{"formula": "SnIn4Ag5", "sg": "Cm", "case": "(010) in-plane biaxial strain of +1%", "xc": "r2SCAN", "maximum first-shell bond length around indium [angstrom]": 3.849, "strain perpendicular to the (010) plane [%]": -1.005}